Formula & Symmetry & System & Method & Remark & Result & measured \\
\hline
ordered InGaS0.5Te2.5 & Cm, no. 8 & - & r²SCAN & - & formation energy -0.45 eV/atom & - \\
C6H8N8O8 & C2/m, no. 12 & external pressure of 6 GPa & r²SCAN+D3(BJ) & - & harmonic mean of the directional hole effective masses 0.939 m0 & - \\
ZrI2 & R3m, no. 160 & - & DFT-LDA & doubtful: it includes the strain energy of another functional's geometry & formation energy -1.55 eV/atom & ZrI2 (phase not stated): formation enthalpy -259.41 kJ/mol (298 K) \\
LiHf3O6 & Cm, no. 8 & - & AM05 & doubtful: it includes the strain energy of another functional's geometry & formation energy -3.23 eV/atom & - \\
NbAg7 & Fm-3m, no. 225 & - & HSE & - & average volume per atom 17.8 Å³ per atom & - \\
LaMg5 & F-43m, no. 216 & - & HSE & - & calculated bandgap 0.00 eV & - \\
CoN & F-43m, no. 216 & - & MS-PBEl & - & average volume per atom 9.5 Å³ per atom & - \\
In6N3P2As & Pmm2, no. 25 & - & MACE-MPA-0 (machine-learned potential) & without LO-TO splitting & highest optical phonon frequency at Γ 343 cm-1 & - \\